Calculated properties

We ran PBE on a (11-20)-oriented PdCo surface in R-3m, #166 (8.0 Å thick) and found that its net magnetic moment μ is 1.11 Bohr magnetons per atom.
We ran PBEsol on Cu6Ni in C2/m, #12 and found that its density of electronic states g(E) within roughly 0.2 eV on either side of the Fermi level is 0.433 states/eV per atom.
We ran AM05+U on Li8SbAsV2O12 in C2, #5 (remark: not the ground state; doubtful: it includes the strain energy of another functional's geometry) and found that its mixing energy relative to Li4SbVO6 and Li4AsVO6 in the C2 structure is -59.36 meV per atom.
When the (100) surface of RuPb2 in P42/mnm (16.8 Å film) is calculated with PW91 (remark: doubtful: it includes the strain energy of another functional's geometry), the E_surf is 0.90 J/m2.
When a neutral O vacancy (next to 3 Cd and 1 Zn) in MgCd3Zn4O8 in P3m1 (32-atom cell) is calculated with PBEsol, the average outward relaxation of the first-neighbor shell around the defect is -0.252 Å and the maximum host-atom displacement is 0.308 Å.
When a (10-10) film of Nb2TaN3 (thickness ≈ 7 Å, indexed as {11-20} in the underlying hexagonal cell, As substituted for the outermost N) is calculated with PBEsol, the work function Φ is 4.37 eV.
We ran r2SCAN on Pb substituting for Sn in A15 V3Sn in Pm-3n (25% Pb) (remark: doubtful) and found that its density of electronic states g(E) within roughly 0.4 eV on either side of the Fermi level is 1.065 states/eV per atom.
We ran HSE06@PBE on a sheet of AgP2BiSe6 in R-3, #148 (2-layer) and found that its electron affinity is 3.72 eV.
We ran PET-MAD-S 1.6 (machine-learned potential) on a (11-20)-oriented TiZrN2 surface in P-6m2, #187 (9.1 Å thick) and found that its E_surf is 2.57 J/m2.
We ran revPBE on the (010) surface of beta-Ag2Te in P21/c (8.8 Å film) and found that its work function Φ is 4.49 eV.
We ran PBEsol on a (001)-oriented iron surface in Fm-3m, #225 (8.5 Å thick) (remark: doubtful) and found that its mean nearest-neighbour (NN) spacing is 2.355 Å, its film thickness t from the outermost nuclear positions is 6.671 Å and its shortest nearest-neighbor distance is 2.342 Å.
When HfZrBr8 in P2 is calculated with LDA (remark: doubtful: it includes the strain energy of another functional's geometry), the mixing energy relative to ZrBr4 and HfBr4 in the P2/c structure is -0.097 meV per atom.
When a (111)-oriented Ru3Sb surface in Pm-3m, #221 (9.0 Å thick) is calculated with PBEsol, the mean nearest-neighbour (NN) spacing is 2.648 Å, the film thickness t from the outermost nuclear positions is 7.089 Å and the shortest nearest-neighbor distance is 2.613 Å.
When a sheet of tin ditelluride is calculated with PBEsol, the density of electronic states g(E) within roughly 0.4 eV on either side of the Fermi level is 0.503 states/eV per atom.
When a neutral vacancy on the O sublattice (V_O) (3-fold site) in m-hafnia (24-atom host supercell, O-rich regime) is calculated with PBE (remark: doubtful), the energy of formation is 6.49 eV.
When As at the Se position (As_Se) in Zn3SnMg2S3Se3 in P31m, #157 (substituted fraction x = 1/9) is calculated with HSE06 (remark: doubtful), the M_tot per cell is 1 Bohr magnetons.